zhangpeishanite (BaClF)
functional: r2SCANh
E_form: -3.67 eV/atom

WCl4 in C2/m
functional: r2SCANh
E_form: -1.03 eV/atom
experiment: formation enthalpy = -443.1 kJ/mol (298 K)